DFT results

Q: What does vdW-DF-cx give for WV2MoSe8 (Cm) (-0.8% biaxial strain in the (100) plane)?
A: The density of states within about 0.4 eV of the Fermi level is 0.417 states/eV per atom.

Q: What does r2SCAN+rVV10 give for InBi4Se7 (P-3m1) (-1% biaxial strain in the (0001) plane) (remark: doubtful: the average over energy may be far from the value at the Fermi level itself, and can even change the other way)?
A: The density of states within about 0.4 eV of the Fermi level is 0.232 states/eV per atom.

Task: estimate the PBEsol result for In₃Rh (P4₂/mnm, No. 136).
Answer: density of states within about 0.4 eV of the Fermi level 0.311 states/eV per atom

Q: What does WC give for Co4Pd5PtNi2 (P1) (P1 order with 25% unlike pairs)?
A: The density of states within about 0.4 eV of the Fermi level is 1.207 states/eV per atom, the spin polarisation near the Fermi level is -65.61 % and the largest spin moment on one atom is 1.936 μB.

Q: What does PBEsol give for URe2 (P63/mmc) (+3% uniaxial strain along [0001], other dimensions held)?
A: The density of states within about 0.4 eV of the Fermi level is 1.797 states/eV per atom and the uniaxial stress, positive in tension is 9.478 GPa.

Q: What does r2SCAN give for SrCu2O3 (Pmmn) (+0.8% biaxial strain in the (010) plane)?
A: The density of states within about 0.4 eV of the Fermi level is 0.294 states/eV per atom.

Q: What does r2SCAN give for Ti2Rh2Co2ZnAl (P-4m2) (P-4m2 order with 100% unlike pairs)?
A: The density of states within about 0.4 eV of the Fermi level is 0.587 states/eV per atom.

Q: What does WC give for Bi₂Ba₃O₇ (I4/mmm, No. 139) (+3% biaxial strain in the (001) plane, other dimensions held)?
A: The density of states within about 0.4 eV of the Fermi level is 0.159 states/eV per atom.